CuSeO₃ (space group P2₁/m)
functional: MACE-MPA-0 (machine-learned potential)
lowest optical-branch frequency at the BZ center (negative for an imaginary mode): -395.0 cm^-1

Pt₂S₃Te (space group P3m1), (0001) in-plane biaxial strain of -1.5%
functional: r²SCAN+D3(BJ)
lowest optical-branch frequency at the BZ center (negative for an imaginary mode): 32.35 cm^-1

ZnLaCaSbO₆ (space group Cm)
functional: DFT-PBEsol
lowest optical-branch frequency at the BZ center (negative for an imaginary mode): 73.56 cm^-1
ε∞ (isotropic average): 4.689
directionally averaged long-wavelength refractive index: 2.165

Au₅Y (space group P6/mmm)
functional: MACE-MPA-0 (machine-learned potential)
lowest optical-branch frequency at the BZ center (negative for an imaginary mode): -50.42 cm^-1

SnGe (space group Cm)
functional: DFT-PBEsol
lowest optical-branch frequency at the BZ center (negative for an imaginary mode): 25.30 cm^-1

NiIrBa₂O₆ (space group Fm3̄m), (001)-plane biaxial strain: +3%, cell clamped out of plane
functional: DFT-r2SCAN
lowest optical-branch frequency at the BZ center (negative for an imaginary mode): 106.9 cm^-1

AlGa₃P₃Sb (space group R3m), in the Ga₃AlAs₃Sb lattice
functional: DFT-r2SCAN
lowest optical-branch frequency at the BZ center (negative for an imaginary mode): 52.20 cm^-1

LiLa2NbO6 (space group P21/c), +0.5% biaxial strain in the (001) plane
functional: DFT-PBEsol
lowest optical-branch frequency at the BZ center (negative for an imaginary mode): 66.06 cm^-1
ε∞ (isotropic average): 5.015
directionally averaged long-wavelength refractive index: 2.240

AgCN (space group R3m)
functional: rVV10
lowest optical-branch frequency at the BZ center (negative for an imaginary mode): 130.5 cm^-1

PbHgCs₂S₄ (space group C2)
functional: PET-OMat-S (machine-learned potential)
lowest optical-branch frequency at the BZ center (negative for an imaginary mode): 30.76 cm^-1

Al₄PAs₂Sb (space group P4̄2m), +2.4% uniaxial deformation along [110]
functional: DFT-PBEsol
lowest optical-branch frequency at the BZ center (negative for an imaginary mode): 81.01 cm^-1
mean κ_lat (T = 300 K): 32.43 W/mK
phonon thermal conductivity perpendicular to the c-axis at 300 K: 32.26 W/mK
lattice contribution to the c-axis thermal conductivity at 300 K: 32.78 W/mK
mean phonon thermal conductivity κph at 300 K, excluding phonon-isotope scattering: 32.97 W/mK

Y4S3O4 (space group Amm2)
functional: DFT-PBEsol
lowest optical-branch frequency at the BZ center (negative for an imaginary mode): 89.29 cm^-1
ε∞ (isotropic average): 6.409
directionally averaged long-wavelength refractive index: 2.532

In₅Ti₃ (space group Pmmm)
functional: DFT-r2SCAN
lowest optical-branch frequency at the BZ center (negative for an imaginary mode): 78.76 cm^-1

GaSc₃O (space group Pmmm)
functional: DFT-PBEsol
lowest optical-branch frequency at the BZ center (negative for an imaginary mode): 107.1 cm^-1
total EPC strength λ: 0.309
electron MFP at 300 K: 5.895 nm

AgY (space group P6₃/mmc)
functional: DFT-PBEsol
lowest optical-branch frequency at the BZ center (negative for an imaginary mode): 93.61 cm^-1

InZnSr₄ (space group P4/mmm), +1.2% uniaxial deformation along [001]
functional: SevenNet-0 (machine-learned potential)
lowest optical-branch frequency at the BZ center (negative for an imaginary mode): 13.98 cm^-1

Cd₂HgBeS₄ (space group R3m)
functional: DFT-PBEsol
lowest optical-branch frequency at the BZ center (negative for an imaginary mode): 23.73 cm^-1

Zn₃Li₂ (space group P3̄m1)
functional: DFT-PBEsol
lowest optical-branch frequency at the BZ center (negative for an imaginary mode): 17.50 cm^-1

Ga₃In₂P₃As₂ (space group R3m), (112̄0) in-plane biaxial strain of +0.5%
functional: DFT-r2SCAN
lowest optical-branch frequency at the BZ center (negative for an imaginary mode): 40.08 cm^-1

In₂AuSbTe₂ (space group I4̄m2), in the AgIn₂SbTe₂ lattice
functional: PET-OMAD-S (machine-learned potential)
lowest optical-branch frequency at the BZ center (negative for an imaginary mode): 20.60 cm^-1

4H-SnS2 (space group P63mc), +5.4% shear strain between [0001] and [1-100]
functional: PET-OMAD-S+D3(BJ) (machine-learned potential)
remark: doubtful: it relaxed to a cell whose proportions differ from the given one's by over 8%
lowest optical-branch frequency at the BZ center (negative for an imaginary mode): 29.07 cm^-1

AlGa₂P₃ (space group C222)
functional: DFT-r2SCAN
lowest optical-branch frequency at the BZ center (negative for an imaginary mode): 103.8 cm^-1
mean κ_lat (T = 300 K): 44.10 W/mK
mean phonon thermal conductivity κph at 300 K, excluding phonon-isotope scattering: 45.06 W/mK

AgCu₃Cl₄ (space group I4̄2m), (001) in-plane biaxial strain of -0.8%
functional: GFN1-xTB (tight binding)
lowest optical-branch frequency at the BZ center (negative for an imaginary mode): 55.76 cm^-1

AlB2-type ScB₂
functional: HSE12s
lowest optical-branch frequency at the BZ center (negative for an imaginary mode): 431.7 cm^-1

TeSO₆ (space group R3̄)
functional: DFT-r2SCAN
lowest optical-branch frequency at the BZ center (negative for an imaginary mode): 256.5 cm^-1
ε∞ (isotropic average): 5.197
directionally averaged long-wavelength refractive index: 2.280
Δn (ne − no): 0.195

hexagonal Gd₂O₃, +2.25% shear, axes [11̄00] and [0001]
functional: MACE-MPA-0 (machine-learned potential)
lowest optical-branch frequency at the BZ center (negative for an imaginary mode): 91.18 cm^-1

Ta2V3 (space group Fmmm), at 8 GPa
functional: SevenNet-0 (machine-learned potential)
lowest optical-branch frequency at the BZ center (negative for an imaginary mode): 50.73 cm^-1

Al₂Cu₂SSe₃ (space group C2)
functional: DFT-PBEsol
lowest optical-branch frequency at the BZ center (negative for an imaginary mode): 60.84 cm^-1

Zn₂Mg₂BeTe₅ (space group R3m), +2.4% uniaxial deformation along [11̄00]
functional: DFT-PBEsol
lowest optical-branch frequency at the BZ center (negative for an imaginary mode): 24.58 cm^-1
ε∞ (isotropic average): 7.301
directionally averaged long-wavelength refractive index: 2.702

B2 KH, (001) in-plane biaxial strain of +2.4%
functional: PBE0
lowest optical-branch frequency at the BZ center (negative for an imaginary mode): 339.1 cm^-1

rhombohedral Ni₃C, (0001) in-plane biaxial strain of +2.4%
functional: DFT-PBEsol
lowest optical-branch frequency at the BZ center (negative for an imaginary mode): 126.5 cm^-1

hexagonal ZrO, +5.4% shear, axes [0001] and [11̄00]
functional: PET-OMat-S (machine-learned potential)
lowest optical-branch frequency at the BZ center (negative for an imaginary mode): 195.4 cm^-1